DFT results

With GW (G0W0@HSE06), we obtain for B<sub>3</sub>NP<sub>2</sub> (Imm2, #44) a theoretical band gap of 1.87 eV.